YCrI6 (C2) | r2SCAN+U+rVV10 | effective mass of holes at an angle of 5° to [101]: 0.76 m_e | b-axis hole effective mass: 2.6 m_e | effective mass of holes at an angle of 4° to [10−1]: 3.3 m_e
monoclinic FrRh5S8 (C2/m) | DFT-r2SCAN | m_h* (8° from a): 1.1 m_e | b-axis hole effective mass: 4.1 m_e | hole eff. mass (8° from ab-plane normal): 5.6 m_e
rhombohedral KLuO2 (R-3m) | DFT-r2SCAN | hole effective mass m_h* in the (001) plane: 1.2 m_e | hole effective mass along the c axis: 12 m_e
monoclinic Ni2(TeO3)Cl2 (P2_1/m) | r2SCAN+U+rVV10 | effective mass of holes at 5° to the bc-plane normal: 1.1 m_e | m_h* (5° from c): 3.1 m_e | b-axis hole effective mass: 6.5 m_e
InVO4 (C2/m) | DFT-r2SCAN | b-axis hole effective mass: 1.4 m_e | m_h* (17° from a): 4.6 m_e | hole eff. mass (17° from ab-plane normal): 11 m_e
orthorhombic CaC2O4 (Pmna) | DFT-r2SCAN | b-axis hole effective mass: 7.2 m_e | hole effective mass along the c axis: 23 m_e | a-axis hole mass m_h,a: 36 m_e
Fe3OF5 (P1) | r2SCAN+U | effective mass of holes at an angle of 12° to [110]: 41 m_e
monoclinic NaSr2NpO6 (P2_1/c) | DFT-r2SCAN | m_h* (6° from c): 3.1 m_e | b-axis hole effective mass: 6.9 m_e | effective mass of holes at 6° to the bc-plane normal: 18 m_e
trigonal RbPbAs (P3m1) | r2SCAN+rVV10 | hole effective mass m_h* in the (001) plane: 0.60 m_e | hole effective mass along the c axis: 0.32 m_e
rhombohedral LaAl4Cm3O12 (R32) | DFT-r2SCAN | hole effective mass m_h* in the (001) plane: 1.7 m_e | hole effective mass along the c axis: 2.8 m_e
triclinic C26H42Si2 (P-1) | r2SCAN+rVV10 | effective mass of holes at an angle of 6° to [111]: 2.5 m_e | effective mass of holes at an angle of 16° to [1−11]: 12 m_e
C6H6CuIN2O (P21/c) | r2SCAN+rVV10 | b-axis hole effective mass: 0.46 m_e